Calculated properties

We ran r2SCAN on Y5Rh4Ga (P4/mmm) and found that its g(E_F) is 0.44 per eV per atom.
When Sr2PdInO6 (P2_1/c, no. 14) is calculated with r2SCAN, the g(E_F) is 0.54 per eV per atom.
When ScZrFeCo (F-43m, no. 216) is calculated with r2SCAN, the g(E_F) is 0.33 per eV per atom.
We ran r2SCAN on La2YCu2Ga2 (R-3m) and found that its g(E_F) is 0.58 per eV per atom.